DFT results

When a neutral P-on-As antisite (site 2 of 3) in Ga5Al2PAs6 (I-4m2) (28-atom cell, from the pure elements) is calculated with HSE (remark: doubtful: it includes the strain energy of another functional's geometry), the formation energy is -0.09 eV.
We ran r²SCAN on a (100)-oriented surface of monoclinic Nb2S (C2/m) (d_slab = 20.4 Å) and found that its average nearest-neighbor distance is 2.553 Å, its geometric slab thickness excluding atomic radii is 18.43 Å and its minimum interatomic distance is 2.495 Å.
We ran HSE on hexagonal Au2SnBi (P-6m2) (remark: doubtful: it includes the strain energy of another functional's geometry) and found that its formation energy from the elements is -0.06 eV atom⁻¹.
When the point defect Ru_Ir in trigonal IrAl6Si2 (P31m) (substitution level 1/6) is calculated with WC (remark: doubtful), the mean density of states in a window of roughly ±0.4 eV centred on E_F is 0.267 states/eV per atom.